DFT results

compound, space group, case, method, surface energy γ [J/m²]
MgTaGe, "P4/nmm, No. 129", "(001)-oriented surface, 14.0 Å film", r²SCAN, 0.92